Computed values

At the ensemble Monte Carlo (on r²SCAN's valleys corrected by HSE06) level, AgInGa2As2S2 (Pmm2) shows an average electron transit velocity for the first 50 nm traveled in a 100 kV/cm field of 4.51 10⁷ cm/s and an electron drift velocity at 100 kV/cm of 0.87 10⁷ cm/s.
At the HSE level, Ca2SnO4 (P-62m) shows a computed smallest valence-to-conduction band separation at the same k-point of 4.38 eV. When Ca2SnO4 (Pbam) is measured, the band gap is 5.05 eV.
At the Meep, on r²SCAN with the gap of HSE06 level, GaI4Na (I-4) shows a wire-grid ER (193 nm) of 36.8 dB and a TM transmittance of the wire grid at 193 nm of 23 %.
According to r²SCAN, of the electrons alone, at long wavelengths, F2O23Si10Zn4 (C2) has a birefringence of 0.035 and a refractive index n of 1.532.
At the r²SCAN level, Hf2InPt2Sb (I-42d) shows an E_form of -1.05 eV per atom.
At the r²SCAN level, Al4Li5(01-13) (P-3m1) shows a surface energy of 0.85 J m-2.
At the r²SCAN level, OsPTa(210) (Pnma) shows a work function Φ of 4.54 eV.
According to r²SCAN, zinc-blende aluminum antimonide (carriers: holes, per-atom: 0.05) has a superconducting critical temperature Tc at a hole concentration of 0.05 per atom in r2SCAN of 0.0 K, a r2SCAN superconducting transition temperature from anisotropic theory with 0.05 holes per atom of 0.0 K, a λ (r2SCAN, 0.05 holes/atom) of 0.25 and a r2SCAN logarithmically averaged phonon energy ħω_log at a doping of 0.05 holes per atom of 16.3 meV.
According to r²SCAN, Rh2Te (I4/mmm) has an E_form of -0.13 eV per atom.
According to r²SCAN+rVV10, SnBi4Sb4Se (I4) (remark: only rough, in a semimetal) has a ratio of the second-largest to the largest principal plasma energy of 1.
According to r²SCAN, Ni2Si2Th (I4/mmm) has a net spin moment of 0.00 μB per atom.
According to HSE, Ca2FGa2GeInO12Si2 (P21/m) has a computed smallest valence-to-conduction band separation at the same k-point of 5.21 eV.
At the r²SCAN level, Al3AsS6 (P63) shows an elastic shear modulus of 11 GPa and an E-modulus of 28 GPa.
According to r²SCAN+rVV10, Sc3Te4 (R3m) has a mean atomic volume of 28.7 Å^3/atom.
According to r²SCAN, Al2N3Y (Cmc21) has a hydrostatic charge constant (dh) of 0.1 pC/N, a minimum principal converse piezoelectric coefficient d with the field along the polar axis of -4.7 pC/N, a largest shear component of the piezoelectric tensor dij of 11.7 pC/N and a maximum thickness-shear mode (TSM) coupling k² of 9.2 %.
At the r²SCAN level, K4ZnO3 (Cc) shows an E_form of -1.36 eV per atom.